formula, case, functional, remark, leading-edge position of the O K-edge XAS at σ_abs = 0.25 Mb [eV], O K-edge XAS centroid (528–548 eV) [eV], energy of the 1st of 4 peaks in the oxygen K-edge X-ray absorption spectrum [eV], O K-edge NEXAFS peak energy (2nd peak out of 4) [eV], O K-edge photoabsorption peak location (no. 3 of 4) [eV], photon energy of the 4th of 4 absorption maxima at the oxygen K edge [eV]
"InGaZnO4 (amorphous, quench rate = 3 K/ps)", "O atom (neighbours Zn at 2.03 Å (which has 5 O), In at 2.11 Å (5 O), In at 2.19 Å (6 O), Zn at 2.21 Å (5 O)), sample 5, generated by quenching, no defect introduced, smeared by 1 eV, energy axis anchored to the peak position measured for ZnO", r2SCAN with a full core hole, such values missed their lab check; a learned potential made the glass, 531.27, 538.33, 532.8, 535.6, 539.5, 546.7